First-principles data

Task: estimate the r2SCAN+D3(BJ) result for a free-standing 2D crystal of TlHgF$_6$ [P$\bar{1}$, no. 2] (1-layer).
Answer: work function 9.07 eV

Task: estimate the HSE06 hybrid DFT result for Zn$_2$Cu$_4$Si$_2$Te$_7$Se [P1, no. 1].
Answer: calculated band gap 0.72 eV

Q: What does HSE06 hybrid DFT give for P on the S site (next to 4 Cd) in ZnCd$_3$S$_2$Te$_2$ [Pm, no. 6] (1 in every 8 substituted) (remark: doubtful: it includes the strain energy of another functional's geometry)?
A: The substitution energy is 2.45 eV.

Q: What does DFT (PBEsol) give for a neutral P antisite on the In site (next to 4 Sb) in Ga$_2$In$_2$PSb$_3$ [P3m1, no. 156] (periodic cell with 32 atoms)?
A: The calculated gap between filled and empty levels is 0.000 eV.

Task: estimate the r2SCAN meta-GGA result for La3Al3Ga [Imm2].
Answer: density of states within about 0.4 eV of the Fermi level 0.819 states/eV per atom, shear modulus (Hill average) 29.76 GPa, Young's modulus (Hill average) 74.79 GPa, energy of mixing from La3Ga4 and La3Al4 in the Immm structure -2.950 meV/atom, Poisson's ratio (Hill average) 0.257 and longitudinal speed of sound in a polycrystal 4.326 km/s

Task: estimate the HSE06 hybrid DFT result for the (001) surface of NaRuPb2O6 [P21/c] (8.1 Å film) (remark: doubtful: the cells may differ in a second way, such as a distortion that only some of them made, so their differences needn't come from the stated change).
Answer: net magnetic moment 0.12 μB per atom

Q: What does r2SCAN meta-GGA give for Ge on the Al site (site 1 of 7) in Al$_4$Mo [Cm, no. 8] (1 in every 24 substituted)?
A: The density of states within about 0.4 eV of the Fermi level is 0.278 states/eV per atom.

Task: estimate the DFT-LDA result for the (101) surface of Sc6C2Bi3 [I4/mmm] (4.3 Å film) (remark: doubtful).
Answer: work function 3.37 eV